Simulation summary

AgCu2Sn [F-43m]; PBE; ΔH_f: 0.14 eV per atom
zinc-blende SiGe [F-43m]; r2SCAN (remark: doubtful: it includes the strain energy of another functional's geometry); ΔH_f: 0.02 eV per atom
BaMgFeH6 [F-43m]; PBE; ΔH_f: -0.34 eV per atom
In2Ga2P3As [R3m]; WC (remark: doubtful: it includes the strain energy of another functional's geometry); ΔH_f: -0.24 eV per atom
Co2AlF9 [C2]; PBE+U; ΔH_f: -2.74 eV per atom
Si3GeSn2 [Imm2]; PBEsol; ΔH_f: 0.12 eV per atom
SnVSe4 [Pc]; PBE (remark: doubtful: it includes the strain energy of another functional's geometry); ΔH_f: -0.32 eV per atom
NbSF2 [P4/mmm]; SevenNet-l3i5 (machine-learned potential); ΔH_f: -2.02 eV per atom
Cd3Hg3SSe5 [P3m1]; PET-OMAD-S (machine-learned potential); ΔH_f: -0.38 eV per atom
Ta2CAl [R-3m]; PBEsol; ΔH_f: -0.46 eV per atom
AgIn3 [Cmmm]; SevenNet-l3i5 (machine-learned potential) (remark: doubtful: it relaxed to a cell whose proportions differ from the given one's by over 8%); ΔH_f: 0.05 eV per atom
Co2PtPdSi4 [Pm]; PET-OMat-S (machine-learned potential); ΔH_f: -0.58 eV per atom